DFT-HSE06 predicts that substitutional Zn on the Si site in 3C-SiC in F-43m (3C polytype, charge 0, spin 1, about C3v symmetry, nucleus: C with 3 Si at 1.85 to 1.87 Å and 1 Zn at 2.09 Å, with the most spin, mean of 3 alike) has a ¹³C Fermi contact term a of 21.2 MHz, a dipolar part of the ¹³C hyperfine interaction, (A∥ − A_iso)/2 of 18.4 MHz, a spin density integrated over the atom's Voronoi cell of 0.400 electrons, a PAW-sphere s spin population of the atom of 0.013 electrons and a spin-up minus spin-down p occupation in the atom's PAW sphere of 0.220 electrons.

DFT-HSE06 predicts that substitutional Hg in C in Fd-3m (charge 0, spin 1, about C2v symmetry, nucleus: C with 4 C at 1.50 to 1.57 Å, 1.5 Å from the atom with the most spin, mean of 2 alike) has a ¹³C Fermi contact term a of -7.78 MHz, a dipolar part of the ¹³C hyperfine interaction, (A∥ − A_iso)/2 of 0.75 MHz, a spin density integrated over the atom's Voronoi cell of 0.007 electrons, a PAW-sphere s spin population of the atom of -0.002 electrons and a spin-up minus spin-down p occupation in the atom's PAW sphere of -0.006 electrons.